First-principles data

Q: What does HSE06 give for Sr4AlNbO8 (P21/c)?
A: The calculated direct band gap is 4.59 eV.

Task: estimate the HSE06 result for Al2Ge3O9 (P2/m).
Answer: calculated direct band gap 3.50 eV, calculated fundamental gap including spin–orbit effects 3.50 eV, calculated density 4.67 g/cc and signed distance to the hull of all other phases (positive above) 58 meV atom⁻¹